RhCo3Ag3Cu (P-4m2, #115) (-2.25% isotropic strain within the (110) plane) was studied in TM, where its density of states within about 0.2 eV of the Fermi energy equals 0.866 states/eV per atom, its spin polarization P close to the Fermi level equals -64.80 % and its maximum site-projected spin moment equals 1.901 Bohr magnetons.

Al3NbW2Ag2 (Pmm2, #25) (under 3 GPa) was studied in LDA, where its density of states within about 0.2 eV of the Fermi energy equals 0.459 states/eV per atom.

Within vdW-DF3-opt2, SnTe2 (P63mc, #186) (remark: doubtful) is found to have a density of states within about 0.2 eV of the Fermi energy of 0.589 states/eV per atom.

cubic ScN was studied in TPSS, where its density of states within about 0.2 eV of the Fermi energy equals 0.022 states/eV per atom.

Within mBEEF, Mg2Zr2Mn (I4/mmm, #139) (uniaxial strain ε = -3% along [110]) is found to have a density of states within about 0.2 eV of the Fermi energy of 0.707 states/eV per atom.

Ir3Te4 (R-3m, #166) (+1.6% isotropic strain within the (11-20) plane) was studied in r2SCAN, where its density of states within about 0.2 eV of the Fermi energy equals 0.875 states/eV per atom, its strain energy Es equals 2.215 meV atom⁻¹ and its mean in-plane stress σ∥ (positive = tensile) equals 0.986 GPa.

Within LAK, NbGeAs (P4/nmm) is found to have a density of states within about 0.2 eV of the Fermi energy of 0.280 states/eV per atom.

Within r2SCAN-L, PtTi4Al5 (P4/m, #83) is found to have a density of states within about 0.2 eV of the Fermi energy of 0.589 states/eV per atom.

Within r2SCAN, ScNbMnFe (P42/mmc) (+1.5% biaxial strain in the (001) plane) is found to have a density of states within about 0.2 eV of the Fermi energy of 0.859 states/eV per atom, a spin polarization P close to the Fermi level of -21.92 % and a maximum site-projected spin moment of 3.156 Bohr magnetons.

Within r2SCAN, PtNiCu2Al6 (P3m1, #156) is found to have a density of states within about 0.2 eV of the Fermi energy of 0.182 states/eV per atom.

BaIrGeO6 (P312, #149) was studied in LDA+SOC, where its density of states within about 0.2 eV of the Fermi energy equals 0.600 states/eV per atom, its maximum site-projected spin moment equals 0.313 Bohr magnetons and its maximum absolute local orbital moment equals 0.111 Bohr magnetons.

La2NiCu (Amm2) (+6.75% shear strain between [100] and [001]) was studied in HSE06, where its density of states within about 0.2 eV of the Fermi energy equals 0.650 states/eV per atom and its avg. Fermi velocity vF equals 4.031 10⁵ m/s.